Simulation summary

[ωB97M-V/C-PCM//B3LYP-D4] Si-F cleavage by H2O(l) in Si(OH)F2-F, associative pathway in pure water, 3 extra explicit H2O (remark: this method missed its lab check): Gibbs free energy of the reactant complex relative to the separated reactants at 25 °C = 14.0 kJ/mol, free energy of the Si–O bond-forming transition state TS1 relative to the isolated reactants at 25 °C = 23.8 kJ/mol, ΔG for forming the first intermediate, an adduct, from the separate reactants at 25 °C = 13.6 kJ/mol, relative free energy at 25 °C of the adduct formed as the second intermediate, with the sum of the isolated reactants set to zero = 20.5 kJ/mol, ΔG(TS3, Si–F cleavage) vs. separated reactants at 25 °C = 42.7 kJ/mol, Gibbs free energy change from the separated reactants to the product complex at 25 °C = 19.6 kJ/mol
[r2SCAN-D4/SMD//B3LYP-D4] aqueous Ge(SiH3)2F-SiH3 + HF2⁻ reaction (Ge–Si cleavage, SiGe cluster model), 1 M etchant, +3 explicit H2O, direct reaction, no adduct formed (remark: this method missed its lab check): Gibbs free energy of the reactant complex relative to the separated reactants at 25 °C = 17.2 kJ/mol, Gibbs energy of the transition state relative to the separated reactants (Ge-F forms, Si-F forms, Ge-Si breaks and H transfer, 25 °C) = 139.1 kJ/mol, Gibbs free energy change from the separated reactants to the product complex at 25 °C = -6.4 kJ/mol
[LC-ωPBE-D3(BJ)/SMD//B3LYP-D4] aqueous reaction of [B(OH)3-F]⁻ with H2O, aided by HF, that breaks the B–F bond, explicit solvation by 3 extra waters, 1 molar etchant, dissociative channel (remark: this method missed its lab check): Gibbs free energy of the reactant complex relative to the separated reactants at 25 °C = 11.5 kJ/mol, Gibbs energy of the first transition state relative to the separated reactants (B-F breaks and H transfer, 25 °C) = 41.4 kJ/mol, Gibbs energy of the first intermediate relative to the separated reactants (with the bond broken and nothing in its place, 25 °C) = 5.3 kJ/mol, ΔG‡ of TS2 (2 H transfers) measured from the separated reactants at 25 °C = 31.2 kJ/mol, ΔG of IM2 relative to isolated reactants at 25 °C (bond broken, vacated site empty) = 3.7 kJ/mol, free-energy change at 25 °C on going from the isolated reactants to the third transition state (formation of the B-O bond) = 37.5 kJ/mol
[ωB97M-V/C-PCM//B3LYP-D4] the aqueous cleavage of the Ti-O bond of Ti(OH)3-OSi(OH)3 (a cluster model of a silicate of Ti) by water, 3 further explicit waters, in pure water, hydrolysis (remark: this method missed its lab check; includes the metal's uptake of water; the metal may hold too few waters; forms with a further bridge, which can be much lower, were left out): Gibbs free energy of the reactant complex relative to the separated reactants at 25 °C = -4.3 kJ/mol, ΔG(separated reactants → TS) at 25 °C for Ti–O rupture = 29.3 kJ/mol, Gibbs free energy change from the separated reactants to the product complex at 25 °C = 21.7 kJ/mol
[r2SCAN-D4/SMD//B3LYP-D4] Ga-O bond cleavage by H3PO4 in aqueous solution in Ga(OH)2(H2O)-OSn(OH)3 (a cluster model for In, Ga, Zn or Sn oxides such as IGZO or ITO), 3 extra explicit H2O, [etchant] = 1 M, incoming ligand coordinates to the metal first (remark: this method missed its lab check; includes the metal's uptake of water; the metal may hold too few waters; forms with a further bridge, which can be much lower, were left out): Gibbs free energy of the reactant complex relative to the separated reactants at 25 °C = -86.3 kJ/mol, ΔG‡(TS1) vs. separated reactants (Ga–O formation + H transfer, 25 °C) = -79.3 kJ/mol, free energy at 25 °C of the intermediate with the bond unbroken and a new non-aqua ligand on the metal centre, relative to the isolated reactants = -104.9 kJ/mol, Gibbs free energy change from the separated reactants to the product complex at 25 °C = -84.1 kJ/mol
[PBE0-D3(BJ)/SMD//B3LYP-D4] Si-N bond breaking by HF (aqueous, SiO_xN_y cluster model Si(OSiH3)(NH2)2-NHSiH3), extra explicit waters: 3, etchant: 1 M, mechanism: associative (remark: this method missed its lab check): Gibbs free energy of the reactant complex relative to the separated reactants at 25 °C = 5.3 kJ/mol, free energy of the Si–F bond-forming transition state TS1 relative to the isolated reactants at 25 °C = 17.5 kJ/mol, ΔG for forming the first intermediate, an adduct, from the separate reactants at 25 °C = -37.3 kJ/mol, G_rel of TS2 (Si–O forming, 2 × H transfer, 25 °C, zero at isolated reactants) = 24.5 kJ/mol, relative free energy at 25 °C of the adduct formed as the second intermediate, with the sum of the isolated reactants set to zero = -55.4 kJ/mol, Gibbs energy ΔG at 25 °C of the third intermediate (an adduct) referenced to infinitely separated reactants = -20.6 kJ/mol
[DLPNO-CCSD(T)/CBS//B3LYP-D4 plus ωB97M-V/SMD solvation] Si-H bond breaking by aqueous HF2⁻ etchant on silicon (SiH(SiH3)2-H cluster model), no further explicit waters, etchant at 1 mol/L, associative path (remark: this method missed its lab check; with so few waters the separated reactants lie too high, so the etchant seems too reactive): Gibbs free energy of the reactant complex relative to the separated reactants at 25 °C = 27.4 kJ/mol, free energy of the Si–F bond-forming transition state TS1 relative to the isolated reactants at 25 °C = 79.4 kJ/mol, Gibbs free energy of the intermediate (adduct) relative to the separated reactants at 25 °C = 55.8 kJ/mol, Gibbs free energy of TS2 (Si–H bond cleavage with H transfer) relative to the separated reactants at 25 °C = 76.6 kJ/mol, Gibbs free energy change from the separated reactants to the product complex at 25 °C = -53.2 kJ/mol
[LC-ωPBE-D3(BJ)/SMD//B3LYP-D4] neutral aqueous hydrolysis of Ga(OH)2(H2O)–NH2 (a cluster mimicking GaN) at the Ga–N bond, neat H₂O, hydrolytic route, 3 added explicit H₂O (remark: this method missed its lab check; includes the metal's uptake of water; the metal may hold too few waters): Gibbs free energy of the reactant complex relative to the separated reactants at 25 °C = 12.1 kJ/mol, ΔG(separated reactants → TS) at 25 °C for Ga–N rupture = 54.0 kJ/mol, Gibbs free energy change from the separated reactants to the product complex at 25 °C = 13.3 kJ/mol
[LC-ωPBE-D3(BJ)/SMD//B3LYP-D4] cleavage of the Si–O bond by HCl in water for the Si(OH)F2-OSiH3 cluster model of SiO2, associative route in 1 M pre-associated etchant with 3 extra explicit solvent waters (remark: this method missed its lab check): Gibbs free energy of the reactant complex relative to the separated reactants at 25 °C = 18.3 kJ/mol, free energy of the Si–Cl bond-forming transition state TS1 relative to the isolated reactants at 25 °C = 51.6 kJ/mol, Gibbs free energy of the intermediate (adduct) relative to the separated reactants at 25 °C = 46.5 kJ/mol, ΔG(TS2, Si–O cleavage + H transfer) vs. separated reactants at 25 °C = 84.9 kJ/mol, Gibbs free energy change from the separated reactants to the product complex at 25 °C = 55.1 kJ/mol
[LC-ωPBE-D3(BJ)/SMD//B3LYP-D4] oxidation of Si(OH)3–SnH3 (SiGeSn model cluster) at the Si–Sn bond by CH3COOOH(aq), multistep oxidation in 1 M etchant with 3 extra explicit solvent waters (remark: this method missed its lab check): Gibbs free energy of the reactant complex relative to the separated reactants at 25 °C = 12.2 kJ/mol, free energy of the Si–O bond-forming transition state TS1 relative to the isolated reactants at 25 °C = 66.9 kJ/mol, ΔG for forming the first intermediate, an adduct, from the separate reactants at 25 °C = 60.1 kJ/mol, ΔG(TS2, Si–Sn cleavage + H transfer) vs. separated reactants at 25 °C = 69.3 kJ/mol, free energy of intermediate 2, with the bond cleaved and a new group on the centre, relative to the isolated reactants at 25 °C = 56.9 kJ/mol, Gibbs energy of the third transition state relative to the separated reactants (Sn-O forms and O-O breaks, 25 °C) = 84.6 kJ/mol
[LC-ωPBE-D3(BJ)/SMD//B3LYP-D4] HF2⁻-induced Si–O scission of SiF3-OSi(NH2)3 (SiON cluster model) in water, extra explicit waters: 3, etchant: 1 M, mechanism: associative (remark: this method missed its lab check): Gibbs free energy of the reactant complex relative to the separated reactants at 25 °C = 26.2 kJ/mol, ΔG for forming the first intermediate, an adduct, from the separate reactants at 25 °C = -30.7 kJ/mol, Gibbs energy of the Si–F bond-forming transition state (TS2) at 25 °C measured from the reactants at infinite separation = -1.0 kJ/mol, relative free energy at 25 °C of the adduct formed as the second intermediate, with the sum of the isolated reactants set to zero = -38.0 kJ/mol, relative free energy of TS3 (3 H transfers, 25 °C, isolated reactants = 0) = -13.7 kJ/mol, Gibbs energy ΔG at 25 °C of the third intermediate (an adduct) referenced to infinitely separated reactants = -40.5 kJ/mol
[LC-ωPBE-D3(BJ)/SMD//B3LYP-D4] the aqueous cleavage of the B-N bond of B(OH)2-NHB(NH2)2 (a cluster model of boron nitride) by water, 3 further explicit waters, in pure water, associative path (remark: this method missed its lab check): Gibbs free energy of the reactant complex relative to the separated reactants at 25 °C = 24.2 kJ/mol, ΔG for forming the first intermediate, an adduct, from the separate reactants at 25 °C = 60.3 kJ/mol, ΔG‡ of TS2 (3 H transfers) measured from the separated reactants at 25 °C = 81.9 kJ/mol, relative free energy at 25 °C of the adduct formed as the second intermediate, with the sum of the isolated reactants set to zero = 7.6 kJ/mol, ΔG(TS3, B–N cleavage) vs. separated reactants at 25 °C = 25.4 kJ/mol, Gibbs free energy change from the separated reactants to the product complex at 25 °C = -5.9 kJ/mol
[LC-ωPBE-D3(BJ)/SMD//B3LYP-D4] reaction of HF2⁻ with GeH(GeH3)2-H (a germanium cluster model) in water that breaks the Ge–H bond, no further explicit waters, etchant at 1 mol/L, direct path with no adduct (remark: this method missed its lab check; with so few waters the separated reactants lie too high, so the etchant seems too reactive): Gibbs free energy of the reactant complex relative to the separated reactants at 25 °C = 26.5 kJ/mol, relative Gibbs free energy of the TS for Ge–F formation, Ge–H cleavage and H transfer at 25 °C (separated reactants = 0) = 134.4 kJ/mol, Gibbs free energy change from the separated reactants to the product complex at 25 °C = 33.4 kJ/mol
[ωB97M-V/C-PCM//B3LYP-D4] aqueous cleavage of the Si-O bond of Si(CH2SiH3)(OH)2-OSiH3 (a cluster model of a low-k film or a silane's monolayer) by H3PO4, extra explicit waters: 3, etchant: 1 M, mechanism: associative (remark: this method missed its lab check): Gibbs free energy of the reactant complex relative to the separated reactants at 25 °C = 13.1 kJ/mol, free energy of the Si–O bond-forming transition state TS1 relative to the isolated reactants at 25 °C = 55.5 kJ/mol, ΔG for forming the first intermediate, an adduct, from the separate reactants at 25 °C = 53.0 kJ/mol, Gibbs free energy change from the isolated reactants to the second transition state (hydrogen transfer) at 25 °C = 67.4 kJ/mol, relative free energy at 25 °C of the adduct formed as the second intermediate, with the sum of the isolated reactants set to zero = 57.1 kJ/mol, G(TS3) − G(separated reactants) at 25 °C for Si–O bond breaking with 2 H transfers = 88.9 kJ/mol
[ωB97M-V/SMD//B3LYP-D4] aqueous GeH3-SnH3 + HF2⁻ reaction (Ge–Sn cleavage, GeSn cluster model), 1 M etchant, +3 explicit H2O, direct reaction, no adduct formed (remark: this method missed its lab check): Gibbs free energy of the reactant complex relative to the separated reactants at 25 °C = 29.0 kJ/mol, Gibbs energy of the first intermediate relative to the separated reactants (with the bond broken and a new group on the center, 25 °C) = 113.3 kJ/mol, free energy of intermediate 2, with the bond cleaved and a new group on the centre, relative to the isolated reactants at 25 °C = 112.7 kJ/mol, free energy of the H-transfer transition state TS3 relative to the isolated reactants at 25 °C = 123.9 kJ/mol, Gibbs free energy change from the separated reactants to the product complex at 25 °C = 39.1 kJ/mol
[PBE0-D3(BJ)/SMD//B3LYP-D4] cleavage of the Si–O bond by HF in water for the Si(OSiH3)(OH)2-OSiH3 cluster model of SiO2, extra explicit waters: 6, etchant: 1 M, mechanism: associative (remark: this method missed its lab check): Gibbs free energy of the reactant complex relative to the separated reactants at 25 °C = 15.6 kJ/mol, free energy of the Si–F bond-forming transition state TS1 relative to the isolated reactants at 25 °C = 61.7 kJ/mol, ΔG for forming the first intermediate, an adduct, from the separate reactants at 25 °C = 45.1 kJ/mol, ΔG‡ of TS2 (2 H transfers) measured from the separated reactants at 25 °C = 45.6 kJ/mol, relative free energy at 25 °C of the adduct formed as the second intermediate, with the sum of the isolated reactants set to zero = 45.1 kJ/mol, Gibbs free energy change from the separated reactants to the product complex at 25 °C = 14.9 kJ/mol
[LC-ωPBE-D3(BJ)/SMD//B3LYP-D4] the aqueous cleavage of the Si-Si bond of Si(BH3⁻)(SiH3)(OH)-SiH3 (a cluster model of silicon with boron) by HF, 3 further explicit waters, etchant at 1 mol/L, direct path with no adduct (remark: this method missed its lab check): Gibbs free energy of the reactant complex relative to the separated reactants at 25 °C = 16.5 kJ/mol, Gibbs energy of the first transition state relative to the separated reactants (Si-F forms, Si-Si breaks and 2 H transfers, 25 °C) = 117.0 kJ/mol, intermediate free energy referenced to the free reactants (bond broken, entering group bonded to the centre, 25 °C) = 82.2 kJ/mol, Gibbs free energy change from the separated reactants to the product complex at 25 °C = -81.9 kJ/mol
[LC-ωPBE-D3(BJ)/SMD//B3LYP-D4] the aqueous cleavage of the Ga-P bond of Ga(OH)2(H2O)-PH2 (a cluster model of GaP) by HF2⁻, 3 further explicit waters, etchant at 1 mol/L, a path on which the metal first binds the new group (remark: this method missed its lab check; includes the metal's uptake of water; the metal may hold too few waters): Gibbs free energy of the reactant complex relative to the separated reactants at 25 °C = -7.3 kJ/mol, ΔG‡(TS1) vs. separated reactants (Ga–F formation + H transfer, 25 °C) = 28.9 kJ/mol, Gibbs energy change at 25 °C from the separated reactants to the first intermediate (bond uncleaved, metal bearing a new group other than water) = -19.4 kJ/mol, Gibbs free energy change from the isolated reactants to the second transition state (hydrogen transfer) at 25 °C = 26.6 kJ/mol, Gibbs free energy of the second intermediate (bond intact, new non-water ligand on the metal) relative to the separated reactants at 25 °C = -2.9 kJ/mol, Gibbs free energy change from the separated reactants to the product complex at 25 °C = -37.8 kJ/mol
[PBE0-D3(BJ)/SMD//B3LYP-D4] aqueous Si(OSiH3)3-OH + H2PO4⁻ reaction (Si–O cleavage, SiO2 cluster model), extra explicit waters: 3, etchant: 1 M, mechanism: associative (remark: this method missed its lab check): Gibbs free energy of the reactant complex relative to the separated reactants at 25 °C = 9.7 kJ/mol, free energy of the Si–O bond-forming transition state TS1 relative to the isolated reactants at 25 °C = 51.4 kJ/mol, Gibbs free energy of the intermediate (adduct) relative to the separated reactants at 25 °C = 37.5 kJ/mol, ΔG(TS2, Si–O cleavage + H transfer) vs. separated reactants at 25 °C = 48.9 kJ/mol, Gibbs free energy change from the separated reactants to the product complex at 25 °C = 9.2 kJ/mol
[PBE0-D3(BJ)/SMD//B3LYP-D4] the aqueous cleavage of the Si-O bond of Si(OH)3-OGe(OH)3 (a cluster model of SiGe's oxide) by water, 3 further explicit waters, in pure water, associative path (remark: this method missed its lab check): Gibbs free energy of the reactant complex relative to the separated reactants at 25 °C = -3.8 kJ/mol, ΔG for forming the first intermediate, an adduct, from the separate reactants at 25 °C = 53.2 kJ/mol, ΔG‡ of TS2 (2 H transfers) measured from the separated reactants at 25 °C = 71.3 kJ/mol, relative free energy at 25 °C of the adduct formed as the second intermediate, with the sum of the isolated reactants set to zero = 66.9 kJ/mol, Gibbs energy ΔG at 25 °C of the third intermediate (an adduct) referenced to infinitely separated reactants = 63.0 kJ/mol, Gibbs free energy change from the separated reactants to the product complex at 25 °C = 6.9 kJ/mol
[ωB97M-V/C-PCM//B3LYP-D4] aqueous oxidation of the Si-H bond of Si(SiH3)3-H (a cluster model of silicon) by H2O2 with HF, 3 additional explicit water molecules, 1 M preassociated etchant, single-step oxidation (remark: this method missed its lab check): Gibbs free energy of the reactant complex relative to the separated reactants at 25 °C = 31.8 kJ/mol, Gibbs free energy change from the separated reactants to the product complex at 25 °C = -380.3 kJ/mol
[ωB97M-V/SMD//B3LYP-D4] aqueous cleavage of the Si-Si bond of Si(OH)-Si under the dimer of a nine-atom cage cut from Si(100) and capped with H (a cluster model of silicon) by HF, extra explicit waters: 3, etchant: 1 M, mechanism: associative (remark: this method missed its lab check): Gibbs free energy of the reactant complex relative to the separated reactants at 25 °C = 18.8 kJ/mol, ΔG for forming the first intermediate, an adduct, from the separate reactants at 25 °C = 54.2 kJ/mol, ΔG‡ of TS2 (Si–Si scission, 25 °C) measured from the separated reactants = 72.8 kJ/mol, free energy of intermediate 2, with the bond cleaved and a new group on the centre, relative to the isolated reactants at 25 °C = 65.3 kJ/mol, relative free energy of TS3 (2 H transfers, 25 °C, isolated reactants = 0) = 67.9 kJ/mol, Gibbs free energy change from the separated reactants to the product complex at 25 °C = -83.6 kJ/mol
[LC-ωPBE-D3(BJ)/SMD//B3LYP-D4] aqueous Si–H oxidation of SiH2F-H with H2O2 as the oxidant, multistep oxidation in 1 M etchant with 3 extra explicit solvent waters (remark: this method missed its lab check): Gibbs free energy of the reactant complex relative to the separated reactants at 25 °C = 24.1 kJ/mol, ΔG for forming the first intermediate, an adduct, from the separate reactants at 25 °C = 17.5 kJ/mol, ΔG‡ of TS2 (2 H transfers) measured from the separated reactants at 25 °C = 44.5 kJ/mol, relative free energy at 25 °C of the adduct formed as the second intermediate, with the sum of the isolated reactants set to zero = 37.6 kJ/mol, Gibbs energy of the third transition state relative to the separated reactants (Si-O forms, H-O forms, Si-H breaks and O-O breaks, 25 °C) = 119.6 kJ/mol, Gibbs free energy change from the separated reactants to the product complex at 25 °C = -430.6 kJ/mol
[LC-ωPBE-D3(BJ)/SMD//B3LYP-D4] aqueous cleavage of the Si-O bond of Si(OH)-O at a corner of the prism Si6O9, on the edge between its two triangles, whose other corners bear H (a cluster model of SiO2) by OH⁻, extra explicit waters: 3, etchant: 1 M, mechanism: associative (remark: this method missed its lab check): Gibbs free energy of the reactant complex relative to the separated reactants at 25 °C = -25.2 kJ/mol, ΔG‡(TS1) vs. separated reactants (Si–O formation + H transfer, 25 °C) = 44.0 kJ/mol, Gibbs free energy of the intermediate (adduct) relative to the separated reactants at 25 °C = -6.3 kJ/mol, G(TS2) − G(separated reactants) for the Si–O bond-breaking step at 25 °C = 30.7 kJ/mol, Gibbs free energy change from the separated reactants to the product complex at 25 °C = -27.0 kJ/mol